alpha-beryllium diiodide (Ibam), point defect Se$_{\mathrm{I}}$ / r2SCAN+rVV10 with HSE06 band edges / donor level (+/0) above E$_{v}$ 0.48 eV / donor level (+/0) below E$_{c}$ 4.29 eV / acceptor level (0/-) above E$_{v}$ 1.73 eV / acceptor level (0/-) below E$_{c}$ 3.05 eV
Lu2Mo3O12 (Pbcn), Mo on Lu's site / r2SCAN with HSE06 band edges / double donor level (2+/+) above E$_{v}$ 2.43 eV / double donor level (2+/+) below E$_{c}$ 3.06 eV / donor level (+/0) above E$_{v}$ 3.21 eV / donor level (+/0) below E$_{c}$ 2.27 eV
SrMgGe (Pnma), point defect N$_{\mathrm{Ge}}$ / r2SCAN with HSE06 band edges / donor level (+/0) above E$_{v}$ 0.16 eV / donor level (+/0) below E$_{c}$ 0.24 eV
hafnium(IV) oxide (Pca2$_{1}$), point defect Si$_{\mathrm{i}}$ / HSE06 hybrid DFT / transition level (4+/2+) above E$_{v}$ 4.04 eV / transition level (4+/2+) below E$_{c}$ 2.04 eV / transition level (2+/0) above E$_{v}$ 4.40 eV / transition level (2+/0) below E$_{c}$ 1.68 eV / transition level (0/2-) above E$_{v}$ 4.89 eV / transition level (0/2-) below E$_{c}$ 1.19 eV
HfZrO4 (Pc), La on Zr's site next to Y on Hf's site, an ordered alloy / PBE0 (remark: the host may rearrange around La_Zr–Y_Hf(+2); the host may rearrange around La_Zr–Y_Hf(+1)) / double donor level (2+/+) above E$_{v}$ 0.85 eV
Aurivillius-phase strontium bismuth tantalum oxide (Cmc2$_{1}$), point defect V$_{\mathrm{Ta}}$ / r2SCAN with HSE06 band edges / donor level (+/0) above E$_{v}$ 0.80 eV / donor level (+/0) below E$_{c}$ 2.95 eV / acceptor level (0/-) above E$_{v}$ 1.36 eV / acceptor level (0/-) below E$_{c}$ 2.39 eV / double acceptor level (-/2-) above E$_{v}$ 1.56 eV / double acceptor level (-/2-) below E$_{c}$ 2.19 eV
Na$_{4}$MgTeO$_{6}$ (C2), point defect V$_{\mathrm{Mg}}$ / r2SCAN with HSE06 band edges / double acceptor level (-/2-) above E$_{v}$ 2.64 eV / double acceptor level (-/2-) below E$_{c}$ 1.97 eV
α-trisilicon tetranitride, point defect Si$_{\mathrm{N}}$, Wyckoff position 2a (0, 0, 0.29) / DD-RSH-CAM (remark: further charges may be stable) / donor level (+/0) above E$_{v}$ 4.66 eV / donor level (+/0) below E$_{c}$ 2.63 eV / acceptor level (0/-) above E$_{v}$ 5.04 eV / acceptor level (0/-) below E$_{c}$ 2.26 eV